Computed values

Crystal  Space group  Theory  Volume per atom [Å³/atom]
cubic Zn₃PbTe₄  P-43m  r2SCAN+rVV10+SOC  32.4
tetragonal InAlLa₂Mg₄O₂  I4/mmm  HISS  20.4